First-principles data

ZrS₃ (zirconium trisulfide) in P2₁/m was studied in r2SCAN+rVV10, where its electric field gradient V_zz at Zr equals 1.00 ×10²¹ V/m², its EFG asymmetry parameter η at the Zr site equals 0.40, its Zr quadrupolar coupling constant C_Q (absolute value) equals 4.26 MHz and its highest NQR transition frequency for Zr equals 1.24 MHz.

K2Ge3Cl8 in C2/m was studied in r2SCAN+rVV10, where its electric field gradient V_zz at K equals -1.27 ×10²¹ V/m², its EFG asymmetry parameter η at the K site equals 0.31, its K quadrupolar coupling constant C_Q (absolute value) equals 1.86 MHz and its highest NQR transition frequency for K equals 0.943 MHz.

Within r2SCAN+rVV10, YCuSnTe₃ in Pnma is found to have an electric field gradient V_zz at Y of -1.65 ×10²¹ V/m², an EFG asymmetry parameter η at the Y site of 0.23, an electric field gradient V_zz at Cu of -1.56 ×10²¹ V/m², an EFG asymmetry parameter η at the Cu site of 0.88, a Cu quadrupolar coupling constant C_Q (absolute value) of 8.27 MHz and a highest NQR transition frequency for Cu of 4.64 MHz.

Within r2SCAN+rVV10, KTlSnTe₂ in C2/m is found to have an electric field gradient V_zz at Sn of -10.9 ×10²¹ V/m² and an EFG asymmetry parameter η at the Sn site of 0.46.